Relaxed structures from a DFT study of these cases:
- B on Si's site with added H near the interface of HfO2/SiO2 on Si0.75Ge0.25(001) strained to Si
- B on Si's site near the interface of HfO2/SiO2 on Si0.75Ge0.25(001) strained to Si

They can include metastable forms and reference structures, such as a clean host or a free molecule. Learned potentials proposed many of the starting structures, and made any amorphous part.

A periodic cell (BGe22H5Hf33O130Si99, charge -2), relaxed in r2SCAN:
290
Lattice="10.8885 0 0 0 10.8885 0 1.0626 -0.3853 38.1647" pbc="T T T"
O 2.84 2.76 0.042
O 8.317 8.126 0.084
Si 9.471 9.27 0.238
Si 4.043 3.858 0.253
Si 1.981 7.067 0.33
Si 4.053 9.396 0.306
Si 1.594 1.75 0.355
Si 7.21 6.985 0.433
Si 7.495 1.796 0.517
Si 9.129 3.574 0.506
Si 0.226 8.133 1.545
Ge 2.819 0.061 1.585
Si 5.665 2.756 1.635
Ge 5.593 8.205 1.64
Si 8.491 0.04 1.666
Si 3.053 5.506 1.652
Ge 0.062 2.762 1.781
Ge 8.328 5.405 1.765
Si 4.284 1.375 3.001
Ge 1.557 4.208 3.026
Si 9.783 6.826 3.048
Si 1.507 9.521 3.006
Ge 7.04 9.581 3.032
Si 6.917 4.09 3.132
Si 4.326 6.822 3.101
Si 9.76 1.289 3.188
Si 5.608 0.011 4.414
Si 8.346 2.716 4.444
Ge 2.922 2.752 4.423
Si 2.912 8.206 4.4
Si 5.604 5.444 4.468
Si 0.232 5.527 4.47
Ge 8.252 8.031 4.489
Si 0.223 10.825 4.502
Si 1.564 1.354 5.823
Si 6.972 1.362 5.767
Si 9.765 4.094 5.787
Si 4.239 4.158 5.838
Si 1.615 6.847 5.822
Si 4.288 9.518 5.839
Si 9.686 9.475 5.761
Si 6.766 6.586 6.121
Ge 8.335 -0.025 7.143
Ge 5.622 2.736 7.143
H 5.911 5.611 7.06
Si 2.956 0.046 7.174
Si 0.227 2.747 7.174
Si 8.478 5.435 7.216
Ge 11.072 8.171 7.166
Ge 3.065 5.647 7.318
Si 5.447 8.08 7.369
Si 9.722 1.369 8.523
Si 1.589 4.161 8.526
Si 4.3 1.38 8.583
Ge 6.967 4.168 8.558
Si 9.754 6.808 8.611
B 4.29 6.856 8.592
Ge 1.604 9.537 8.563
Si 6.948 9.504 8.551
Si 5.484 5.636 9.765
Ge 3.069 8.046 9.829
Si 5.687 0.026 9.94
Si 11.044 -0.003 9.895
Si 2.95 2.814 9.89
Si 8.346 8.188 9.931
Ge 8.327 2.699 9.95
Si 11.116 5.45 9.959
Si 1.547 1.408 11.112
Si 6.925 6.82 11.221
Si 4.341 9.526 11.237
Si 9.697 4.109 11.265
Si 4.329 4.183 11.284
Si 1.595 6.828 11.298
Si 9.689 9.549 11.335
Si 6.998 1.34 11.401
Ge 2.94 0.086 12.467
Ge 11.058 2.67 12.537
Ge 8.295 5.478 12.634
Si 11.1 8.184 12.649
Si 5.646 2.764 12.711
Si 2.979 5.538 12.687
Ge 5.677 8.199 12.721
Si 8.335 -0.025 12.796
Ge 1.566 4.082 13.885
Si 1.631 9.597 13.869
Si 4.274 1.339 14.017
Si 9.717 6.849 14.026
Si 9.767 1.326 14.06
Si 6.973 4.107 14.13
Si 4.24 6.915 14.173
Ge 7.028 9.523 14.338
Si 2.642 2.496 15.208
Si 10.892 5.221 15.197
Si 0.545 0.186 15.293
Si 8.701 2.984 15.295
Si 3.261 8.777 15.332
Si 5.848 5.762 15.426
Si 5.046 10.436 15.366
Si 8.246 7.83 15.6
O 1.575 1.376 15.764
O 9.8 4.114 15.813
O 7.071 6.739 15.917
H 0.744 5.855 16.314
O 3.097 3.274 16.577
O 8.155 2.221 16.653
O 11.187 10.262 16.721
H 5.261 -0.007 16.777
O 2.484 8.661 16.828
O 5.137 5.386 16.864
O 8.908 8.066 17.114
Si 1.279 9.367 17.664
Si 2.609 3.372 18.103
O 6.479 3.541 18.134
Si 7.87 2.715 18.153
O 1.082 3.966 18.231
O 10.04 5.907 18.193
Si 5.315 4.654 18.271
Si 9.796 7.502 18.343
O 11.227 8.254 18.387
O 9.239 3.455 18.67
O 2.692 1.907 18.769
O 3.828 4.221 18.797
Si 10.517 4.477 18.794
O 1.957 10.256 18.852
O 7.497 1.477 19.112
O 5.93 5.595 19.456
Si 2.063 0.751 19.677
O 9.017 7.747 19.794
O 0.561 1.273 20.057
O 6.672 10.071 20.151
Si 7.539 0.548 20.41
O 10.745 4.706 20.38
O 9.126 0.241 20.649
O 2.917 0.566 21.042
Si 6.384 5.185 20.953
Si 10.397 1.027 21.226
O 7.831 4.535 21.242
Si 9.202 7.985 21.382
Hf 6.005 8.787 21.46
O 5.287 4.151 21.599
O 6.379 6.651 21.679
O 7.061 1.224 21.796
O 3.254 5.754 21.83
O 10.361 8.949 21.78
Hf 9.725 4.459 21.971
O 10.036 2.409 22.077
O 4.153 8.227 22.059
O 9.329 6.572 22.24
O 7.856 8.557 22.214
O 2.85 3.139 22.331
O 1.553 7.693 22.321
Si 3.891 4.359 22.35
O 11.066 0.279 22.506
Si 3.017 7.18 22.538
O 5.409 10.261 22.735
Hf 3.141 1.028 22.941
O 11.293 4.807 23.309
Hf 0.698 9.232 23.297
Hf 7.585 6.622 23.487
O 2.594 9.949 23.459
Hf 6.58 0.846 23.683
O 4.9 1.945 23.739
O 1.595 1.811 23.904
O 3.844 4.592 24.011
O 6.472 4.996 23.983
Hf 10.439 1.536 24.123
O 8.861 4.858 24.118
O 8.411 1.97 24.168
O 3.35 7.198 24.213
O 5.885 7.603 24.211
Hf 1.848 3.824 24.336
Hf 4.449 9.185 24.285
O 11.464 7.824 24.83
Hf 10.43 6.027 24.893
O 8.729 7.444 24.947
O 10.638 10.596 24.9
Hf 5.044 5.914 25.148
O 6.226 10.143 25.051
O 3.721 0.328 25.227
Hf 7.506 3.598 25.174
O 11.002 3.066 25.424
O 1.382 5.475 25.628
O 6.581 1.666 25.701
Hf 4.542 2.186 25.879
O 2.721 3.005 26.063
O 5.59 4.002 26.094
Hf 2.161 7.31 26.176
O 3.72 8.765 26.192
O 6.703 6.265 26.488
O 3.762 6.014 26.67
O 8.606 9.763 26.685
O 9.794 5.992 26.769
Hf 6.821 -0.247 26.916
Hf 8.302 7.578 26.944
O 1.461 0.766 27.009
O 1.287 9.113 27.034
Hf 10.526 10.411 26.957
O 8 3.751 27.065
Hf 3.025 10.464 27.071
O 9.927 1.443 27.197
Hf 0.945 2.706 27.325
O 4.699 0.882 27.514
O 6.491 8.817 27.717
Hf 6.515 4.908 28.056
O 1.957 6.901 28.234
O 9.977 7.942 28.18
O 7.27 1.131 28.349
O 10.394 3.909 28.358
Hf 8.882 2.489 28.544
O 2.245 3.786 28.479
O 4.91 3.667 28.619
Hf 3.386 5.463 28.661
O 8.027 6.169 28.707
Hf 9.959 5.848 28.919
O 5.23 6.385 29.007
O 2.776 9.721 29.036
O 10.624 10.328 29.036
Hf 0.837 8.503 29.148
Hf 5.603 1.876 29.374
O 0.928 1.862 29.5
O 7.307 3.466 29.564
Hf 5.762 8.326 29.552
O 5.421 10.491 29.829
O 3.729 1.507 30.045
O 11.077 6.925 30.267
O 9.287 1.877 30.43
Hf 2.357 2.966 30.366
O 2.909 5.103 30.54
O 7.378 8.193 30.523
Hf 3.616 10.365 30.691
Hf 10.904 0.483 30.752
O 9.541 4.667 30.886
O 4.402 8.47 31.043
O 0.909 9.352 31.052
O 5.845 2.512 31.395
Hf 7.931 3.243 31.567
O 1.946 0.85 31.753
O 1.049 3.681 31.807
Si 10.571 4.498 32.115
Si 7.71 8.389 32.095
O 3.496 3.371 32.23
O 7.068 4.927 32.225
O 9.172 7.824 32.343
Hf 11.165 7.867 32.33
O 9.877 0.089 32.43
O 2.391 7.205 32.417
O 7.468 9.938 32.458
Hf 2.511 5.176 32.635
Si 4.83 2.596 32.68
O 7.796 1.686 32.761
O 11.233 5.806 32.778
O 6.497 7.582 32.91
O 3.203 9.829 32.851
O 4.261 1.099 33.009
Si 8.403 0.235 33.083
O 4.72 5.937 33.092
Hf 4.048 7.942 33.137
Si 2.744 0.469 33.151
O 9.737 3.58 33.199
Si 6.371 5.928 33.255
O 5.437 3.31 34.007
O 11.169 8.732 34.096
O 1.916 0.772 34.459
O 2.444 5.19 34.58
O 8.251 0.055 34.696
O 7.177 5.829 34.66
Si 9.967 3.424 34.881
O 3.403 7.597 34.968
O 11.499 2.873 35.179
O 3.477 2.532 35.447
O 8.764 2.493 35.379
O 9.628 4.91 35.393
O 9.242 7.462 35.377
Si 5.105 2.786 35.55
Si 10.735 8.139 35.542
O 6.18 1.544 35.643
Si 1.947 1.951 35.598
Si 8.479 6.053 35.636
Si 2.425 6.437 35.62
Si 7.793 1.225 35.725
O 11.799 6.958 35.833
O 5.444 3.777 36.787
O 10.819 9.2 36.782
O 1.854 1.262 37.045
O 2.822 5.872 37.076
O 7.873 5.964 37.125
O 8.128 0.766 37.213
H 5.733 9.592 37.244
H 10.669 3.584 37.326
O 4.004 7.908 37.976

A periodic cell (BGe22H5Hf33O130Si99, charge -2), relaxed in r2SCAN:
290
Lattice="10.8885 0 0 0 10.8885 0 1.0626 -0.3853 38.1647" pbc="T T T"
O 2.846 2.758 0.071
O 8.34 8.113 0.12
Si 4.067 3.838 0.248
Si 9.502 9.253 0.221
Si 2.057 7.065 0.303
Si 4.106 9.397 0.329
Si 1.607 1.736 0.352
Si 7.23 6.968 0.427
Si 7.512 1.764 0.505
Si 9.147 3.542 0.507
Si 0.291 8.126 1.496
Ge 2.836 0.051 1.59
Si 5.682 2.717 1.622
Si 8.532 0.025 1.66
Si 3.1 5.497 1.658
Ge 5.616 8.167 1.663
Ge 0.082 2.745 1.789
Ge 8.329 5.371 1.752
Si 4.303 1.358 3.009
Ge 1.583 4.203 3.023
Si 9.876 6.767 2.953
Si 1.523 9.509 3.003
Ge 7.035 9.599 3.01
Si 6.922 4.052 3.123
Si 4.349 6.804 3.143
Si 9.777 1.276 3.194
Ge 8.489 8.15 4.31
Si 5.61 -0.008 4.438
Si 8.351 2.698 4.436
Ge 2.951 2.76 4.42
Si 2.915 8.193 4.402
Si 5.65 5.406 4.491
Si 0.242 5.501 4.475
Si 0.26 10.838 4.498
Si 7.274 6.601 5.628
Si 1.583 1.374 5.835
Si 6.967 1.367 5.771
Si 9.755 4.07 5.783
Si 1.612 6.84 5.821
Si 9.739 9.516 5.804
Si 4.245 4.163 5.871
Si 4.235 9.534 5.853
H 6.345 7.521 6.567
Ge 8.308 -0.028 7.151
Si 2.943 0.052 7.194
Si 0.217 2.738 7.168
Ge 5.607 2.728 7.163
Si 8.464 5.407 7.193
Ge 11.073 8.152 7.187
Ge 3.042 5.64 7.332
Si 5.229 8.277 7.572
Si 9.7 1.373 8.523
Si 1.558 4.161 8.534
Si 4.274 1.385 8.604
Ge 6.926 4.195 8.563
B 4.247 6.836 8.623
Si 9.705 6.816 8.607
Ge 1.588 9.544 8.579
Si 6.918 9.55 8.607
Si 5.451 5.645 9.792
Si 11.011 0.001 9.901
Ge 8.31 2.731 9.935
Si 2.921 2.824 9.896
Ge 3.047 8.054 9.857
Si 8.319 8.196 9.936
Si 5.659 0.059 9.976
Si 11.079 5.46 9.95
Si 1.519 1.413 11.115
Si 6.901 6.835 11.232
Si 9.67 4.128 11.268
Si 4.287 4.193 11.299
Si 1.548 6.84 11.306
Si 4.323 9.536 11.257
Si 9.654 9.565 11.341
Si 6.97 1.386 11.413
Ge 2.909 0.093 12.474
Ge 11.026 2.675 12.535
Ge 8.265 5.487 12.642
Si 5.614 2.795 12.73
Si 2.938 5.553 12.691
Ge 5.653 8.21 12.738
Si 11.056 8.198 12.659
Si 8.307 0.001 12.794
Ge 1.529 4.091 13.883
Si 1.597 9.607 13.872
Si 4.242 1.351 14.018
Si 9.68 6.86 14.035
Si 9.74 1.338 14.064
Si 6.942 4.13 14.15
Si 4.205 6.928 14.177
Ge 7.004 9.547 14.343
Si 2.611 2.51 15.211
Si 10.861 5.234 15.2
Si 0.514 0.193 15.301
Si 8.671 2.991 15.302
Si 3.229 8.791 15.335
Si 5.81 5.782 15.443
Si 5.014 10.451 15.366
Si 8.221 7.848 15.611
O 1.545 1.387 15.753
O 9.77 4.126 15.804
O 7.02 6.783 15.91
H 0.725 5.867 16.308
O 8.136 2.216 16.649
O 3.068 3.289 16.572
O 11.164 10.27 16.724
H 5.235 0.011 16.774
O 2.454 8.67 16.823
O 5.105 5.407 16.875
O 8.889 8.067 17.115
Si 1.256 9.376 17.676
Si 2.587 3.371 18.107
O 6.456 3.545 18.094
Si 7.845 2.714 18.154
O 1.059 3.965 18.224
O 10.026 5.906 18.178
Si 5.296 4.656 18.277
Si 9.776 7.498 18.35
O 11.204 8.257 18.382
O 9.216 3.458 18.653
O 2.68 1.9 18.751
O 3.808 4.22 18.794
Si 10.495 4.477 18.799
O 1.942 10.262 18.853
O 7.46 1.482 19.108
O 5.922 5.584 19.457
Si 2.064 0.755 19.69
O 8.995 7.736 19.79
O 0.566 1.283 20.064
O 6.67 10.058 20.133
Si 7.536 0.534 20.398
O 10.724 4.706 20.378
O 9.132 0.24 20.59
O 2.926 0.57 21.042
Si 6.38 5.178 20.959
Si 10.384 1.023 21.218
O 7.825 4.52 21.227
Si 9.193 7.977 21.382
Hf 5.998 8.785 21.46
O 5.282 4.143 21.597
O 6.381 6.644 21.677
O 10.366 8.934 21.75
O 7.085 1.198 21.793
O 3.251 5.74 21.836
Hf 9.712 4.45 21.983
O 4.144 8.214 22.03
O 10.019 2.403 22.064
O 9.317 6.565 22.235
O 7.854 8.557 22.212
O 2.848 3.13 22.331
O 1.547 7.679 22.314
Si 3.89 4.348 22.36
O 11.027 0.264 22.501
Si 3.014 7.172 22.532
O 5.413 10.248 22.725
Hf 3.153 1.025 22.959
O 11.285 4.796 23.305
Hf 0.692 9.221 23.285
O 2.582 9.94 23.44
Hf 7.577 6.624 23.494
Hf 6.596 0.832 23.686
O 4.928 1.945 23.717
O 1.577 1.798 23.893
O 3.844 4.576 24.02
O 6.461 4.996 23.982
Hf 10.429 1.525 24.122
O 8.851 4.854 24.112
O 8.407 1.974 24.163
O 3.346 7.194 24.205
O 5.878 7.602 24.201
Hf 1.843 3.807 24.335
Hf 4.436 9.19 24.287
O 11.457 7.817 24.819
Hf 10.426 6.019 24.89
O 8.728 7.445 24.943
O 10.638 10.587 24.899
Hf 5.035 5.916 25.149
O 6.211 10.133 25.053
O 3.713 0.325 25.198
Hf 7.489 3.591 25.171
O 10.99 3.062 25.42
O 1.377 5.471 25.62
O 6.575 1.664 25.698
Hf 4.521 2.19 25.842
O 2.695 3.009 26.076
O 5.581 4.009 26.107
Hf 2.149 7.307 26.174
O 3.712 8.754 26.189
O 6.697 6.268 26.48
O 3.753 6.015 26.672
O 8.591 9.768 26.683
O 9.793 5.99 26.767
Hf 6.779 -0.251 26.919
Hf 8.294 7.59 26.939
O 1.452 0.765 27.017
O 1.275 9.109 27.029
Hf 10.511 10.405 26.951
O 7.994 3.75 27.06
Hf 3.028 10.468 27.055
O 9.924 1.442 27.194
Hf 0.937 2.703 27.317
O 4.713 0.888 27.503
O 6.512 8.789 27.72
Hf 6.506 4.909 28.047
O 1.935 6.891 28.232
O 9.971 7.945 28.174
O 7.272 1.126 28.35
O 10.385 3.906 28.361
Hf 8.871 2.486 28.53
O 2.23 3.788 28.487
O 4.888 3.701 28.651
Hf 3.384 5.46 28.659
O 8.023 6.163 28.705
Hf 9.955 5.848 28.901
O 5.224 6.392 29.005
O 2.763 9.711 29.027
O 10.617 10.326 29.038
Hf 0.833 8.503 29.137
Hf 5.591 1.879 29.334
O 0.924 1.86 29.512
Hf 5.771 8.32 29.544
O 7.295 3.463 29.555
O 5.412 10.473 29.806
O 3.727 1.497 30.041
O 11.059 6.93 30.272
O 9.276 1.872 30.427
Hf 2.36 2.962 30.358
O 2.899 5.11 30.546
O 7.384 8.185 30.53
Hf 10.9 0.482 30.742
Hf 3.61 10.353 30.671
O 9.537 4.651 30.899
O 4.406 8.462 31.046
O 0.916 9.35 31.049
O 5.849 2.498 31.389
Hf 7.924 3.231 31.545
O 1.951 0.844 31.758
O 1.056 3.672 31.814
Si 10.575 4.486 32.118
Si 7.712 8.392 32.097
O 3.505 3.37 32.229
O 7.077 4.919 32.231
Hf 11.166 7.857 32.305
O 9.88 0.084 32.432
O 2.393 7.199 32.417
O 9.173 7.834 32.365
O 7.461 9.942 32.458
Hf 2.51 5.169 32.622
Si 4.838 2.59 32.671
O 7.803 1.693 32.778
O 11.234 5.798 32.779
O 6.504 7.58 32.918
O 3.214 9.824 32.853
O 4.266 1.102 33.03
Si 8.406 0.235 33.074
Si 2.752 0.463 33.146
O 4.729 5.931 33.097
Hf 4.055 7.938 33.115
O 9.759 3.569 33.218
Si 6.379 5.925 33.252
O 5.445 3.3 34.008
O 11.197 8.704 34.096
O 1.93 0.764 34.464
O 2.449 5.181 34.58
O 8.262 0.043 34.693
O 7.19 5.823 34.663
Si 9.983 3.413 34.884
O 3.417 7.597 34.967
O 11.514 2.864 35.208
O 8.789 2.479 35.406
O 9.638 4.892 35.421
O 9.265 7.446 35.394
O 3.493 2.521 35.474
Si 5.121 2.775 35.541
Si 10.762 8.119 35.533
Si 1.962 1.939 35.597
Si 8.492 6.041 35.63
Si 2.451 6.431 35.608
Si 7.811 1.211 35.718
O 6.199 1.537 35.658
O 11.827 6.951 35.875
O 5.46 3.759 36.793
O 10.826 9.189 36.777
O 1.868 1.247 37.053
O 2.879 5.866 37.067
O 7.879 5.966 37.127
O 8.147 0.735 37.209
H 10.696 3.571 37.34
H 5.829 9.613 37.302
O 4.084 7.904 37.96

A periodic cell (BGe22H5Hf33O130Si99, charge -1, net moment 1 μB), relaxed in r2SCAN:
290
Lattice="10.8885 0 0 0 10.8885 0 1.0626 -0.3853 38.1647" pbc="T T T"
O 2.822 2.741 0.062
O 8.285 8.116 0.105
Si 4.032 3.83 0.245
Si 9.454 9.248 0.218
Si 1.571 1.73 0.334
Si 1.968 7.023 0.314
Si 4.037 9.354 0.28
Si 7.167 6.975 0.403
Si 7.482 1.778 0.506
Si 9.115 3.549 0.493
Ge 2.792 0.019 1.528
Si 0.209 8.107 1.521
Si 5.649 2.728 1.633
Ge 5.565 8.175 1.647
Si 8.491 0.026 1.654
Ge 8.247 5.367 1.717
Si 3.052 5.479 1.653
Ge 10.936 2.743 1.77
Si 4.269 1.3 2.939
Ge 1.54 4.188 3.014
Si 9.736 6.761 2.962
Si 1.497 9.498 2.98
Ge 7.001 9.595 3.003
Si 6.884 4.073 3.145
Si 4.314 6.79 3.123
Si 9.748 1.28 3.183
Ge 2.916 2.679 4.34
Si 5.582 -0.007 4.421
Si 8.323 2.701 4.436
Si 0.149 5.489 4.417
Ge 8.353 8.128 4.395
Si 2.905 8.195 4.387
Si 5.636 5.47 4.533
Si 0.238 10.826 4.479
Si 4.245 4.049 5.739
Si 1.493 6.861 5.706
Si 1.574 1.346 5.816
Si 6.952 1.361 5.768
Si 9.713 4.082 5.791
Si 9.722 9.507 5.789
Si 6.972 6.831 5.906
Si 4.289 9.476 5.853
Ge 2.679 5.282 6.932
Ge 8.328 -0.014 7.143
Si 2.963 0.031 7.175
Ge 5.612 2.738 7.165
Si 11.071 2.706 7.167
Si 8.398 5.469 7.18
Ge 11.076 8.161 7.19
Si 5.56 8.089 7.369
H 3.789 6.238 8.071
Si 9.714 1.348 8.533
Si 4.294 1.375 8.59
Si 1.502 4.069 8.557
Ge 6.952 4.188 8.573
Si 9.724 6.804 8.603
Ge 1.636 9.52 8.575
Si 6.992 9.524 8.57
B 4.524 6.993 8.767
Si 5.706 0.047 9.944
Si 11.071 -0.004 9.903
Ge 8.349 2.734 9.941
Si 2.974 2.825 9.902
Si 5.582 5.67 9.878
Ge 3.153 8.103 9.882
Si 11.119 5.475 9.953
Si 8.38 8.207 9.954
Si 1.572 1.418 11.121
Si 9.718 4.134 11.277
Si 4.351 4.199 11.306
Si 1.637 6.844 11.281
Si 7.011 6.847 11.296
Si 4.382 9.578 11.287
Si 7.016 1.371 11.396
Si 9.726 9.561 11.354
Ge 2.974 0.131 12.503
Ge 11.073 2.677 12.536
Si 5.673 2.783 12.73
Ge 8.364 5.499 12.695
Si 2.995 5.552 12.696
Ge 5.71 8.221 12.749
Si 11.145 8.193 12.655
Si 8.358 -0.002 12.795
Ge 1.579 4.09 13.88
Si 1.666 9.616 13.873
Si 9.788 1.341 14.065
Si 4.307 1.37 14.056
Si 9.784 6.871 14.071
Si 7.005 4.124 14.15
Si 4.26 6.932 14.181
Ge 7.056 9.55 14.353
Si 2.656 2.517 15.222
Si 10.938 5.225 15.232
Si 0.565 0.194 15.295
Si 8.727 2.993 15.315
Si 3.283 8.793 15.346
Si 5.868 5.779 15.437
Si 5.073 10.455 15.389
Si 8.278 7.854 15.615
O 1.593 1.386 15.756
O 9.831 4.122 15.818
O 7.094 6.765 15.896
H 0.817 5.822 16.348
O 3.084 3.312 16.581
O 8.182 2.221 16.659
O 11.201 10.265 16.712
H 5.295 0.006 16.8
O 2.495 8.669 16.827
O 5.154 5.412 16.867
O 8.918 8.088 17.126
Si 1.29 9.376 17.67
Si 2.609 3.391 18.117
O 6.479 3.543 18.098
Si 7.874 2.722 18.159
O 1.082 3.979 18.244
O 10.049 5.92 18.179
Si 5.326 4.662 18.272
Si 9.806 7.513 18.356
O 11.238 8.264 18.387
O 9.236 3.474 18.669
O 2.7 1.92 18.763
O 3.836 4.239 18.794
Si 10.516 4.494 18.806
O 1.971 10.274 18.841
O 7.49 1.489 19.115
O 5.952 5.591 19.453
Si 2.073 0.765 19.678
O 9.022 7.75 19.797
O 0.569 1.282 20.051
O 6.675 10.073 20.145
Si 7.543 0.549 20.41
O 10.738 4.731 20.386
O 9.134 0.248 20.628
O 2.929 0.574 21.037
Si 6.386 5.188 20.96
Si 10.401 1.032 21.219
O 7.83 4.534 21.247
Si 9.2 7.989 21.389
Hf 6.002 8.795 21.461
O 5.283 4.155 21.593
O 6.378 6.656 21.677
O 7.071 1.219 21.798
O 3.25 5.756 21.825
O 10.359 8.956 21.776
Hf 9.721 4.462 21.982
O 10.036 2.413 22.069
O 4.152 8.228 22.055
O 9.325 6.577 22.244
O 7.853 8.563 22.215
O 2.847 3.14 22.327
Si 3.887 4.362 22.348
O 1.551 7.697 22.315
O 11.068 0.283 22.498
Si 3.014 7.182 22.533
O 5.404 10.267 22.732
Hf 3.141 1.031 22.942
O 11.291 4.811 23.31
Hf 0.697 9.233 23.294
Hf 7.58 6.626 23.49
O 2.592 9.952 23.453
Hf 6.578 0.847 23.684
O 4.899 1.948 23.738
O 1.593 1.813 23.903
O 3.84 4.594 24.008
O 6.468 4.998 23.982
Hf 10.436 1.538 24.117
O 8.858 4.859 24.115
O 8.408 1.974 24.166
O 3.345 7.2 24.209
O 5.88 7.605 24.21
Hf 1.846 3.826 24.335
Hf 4.444 9.186 24.282
O 11.461 7.823 24.825
Hf 10.426 6.028 24.894
O 8.725 7.444 24.949
O 10.633 10.597 24.893
O 6.222 10.143 25.047
Hf 5.038 5.914 25.146
O 3.717 0.33 25.224
Hf 7.502 3.599 25.173
O 10.996 3.067 25.42
O 1.376 5.474 25.63
O 6.578 1.665 25.701
Hf 4.539 2.188 25.879
O 2.716 3.005 26.061
O 5.586 4.002 26.092
Hf 2.156 7.31 26.172
O 3.715 8.766 26.189
O 6.696 6.262 26.487
O 3.757 6.013 26.668
O 8.601 9.758 26.683
O 9.785 5.986 26.769
Hf 6.817 -0.253 26.912
Hf 8.295 7.575 26.944
Hf 10.52 10.41 26.949
O 1.454 0.765 27.006
O 1.279 9.111 27.03
O 7.993 3.747 27.066
Hf 3.019 10.464 27.066
O 9.92 1.442 27.192
Hf 0.935 2.704 27.317
O 4.69 0.881 27.513
O 6.485 8.812 27.715
Hf 6.505 4.904 28.053
O 1.946 6.896 28.232
O 9.968 7.934 28.181
O 7.262 1.123 28.348
O 10.385 3.903 28.359
Hf 8.873 2.484 28.539
O 2.235 3.78 28.477
O 4.899 3.661 28.614
Hf 3.375 5.459 28.654
O 8.018 6.161 28.709
Hf 9.95 5.842 28.914
O 5.219 6.379 29.007
O 2.767 9.713 29.03
O 10.615 10.323 29.031
Hf 0.828 8.499 29.141
Hf 5.592 1.869 29.366
O 0.914 1.856 29.501
Hf 5.752 8.321 29.547
O 7.293 3.455 29.561
O 5.406 10.481 29.824
O 3.719 1.499 30.047
O 11.065 6.921 30.27
O 9.272 1.868 30.43
Hf 2.345 2.958 30.359
O 2.895 5.098 30.537
O 7.369 8.192 30.519
Hf 10.891 0.476 30.744
Hf 3.602 10.355 30.685
O 9.527 4.655 30.89
O 4.392 8.462 31.047
O 0.902 9.347 31.047
O 5.837 2.494 31.396
Hf 7.918 3.231 31.557
O 1.936 0.842 31.752
O 1.039 3.673 31.809
Si 10.561 4.49 32.114
Si 7.696 8.387 32.091
O 3.487 3.364 32.226
O 7.05 4.917 32.211
O 9.157 7.822 32.349
Hf 11.15 7.857 32.311
O 9.867 0.078 32.43
O 2.376 7.199 32.416
O 7.451 9.935 32.462
Hf 2.499 5.169 32.62
Si 4.818 2.587 32.674
O 7.791 1.685 32.774
O 11.219 5.8 32.779
O 6.482 7.575 32.902
O 3.192 9.822 32.858
O 4.247 1.096 33.023
Si 8.394 0.228 33.078
Si 2.731 0.462 33.147
O 4.704 5.929 33.084
Hf 4.033 7.936 33.129
O 9.729 3.575 33.206
Si 6.354 5.921 33.234
O 5.423 3.302 34.007
O 11.17 8.714 34.092
O 1.9 0.769 34.455
O 2.425 5.167 34.574
O 7.164 5.817 34.641
O 8.245 0.043 34.698
Si 9.952 3.417 34.877
O 3.395 7.573 34.974
O 11.484 2.871 35.193
O 8.759 2.483 35.398
O 9.607 4.897 35.411
O 9.233 7.451 35.377
O 3.465 2.522 35.465
Si 5.093 2.773 35.539
Si 10.73 8.12 35.526
O 6.169 1.534 35.648
Si 1.931 1.947 35.586
Si 8.459 6.046 35.613
Si 2.413 6.412 35.609
Si 7.782 1.213 35.717
O 11.792 6.946 35.852
O 5.431 3.756 36.792
O 10.797 9.181 36.777
O 1.829 1.253 37.039
O 2.8 5.828 37.072
O 7.826 5.979 37.099
O 8.104 0.75 37.214
H 5.748 9.533 37.229
H 10.663 3.579 37.327
O 3.998 7.856 37.965
